r2SCAN predicts that HfNbO4 (P2_1, no. 4) has a mean distance from the Nb site to its 7 nearest neighbours of 2.116 Å.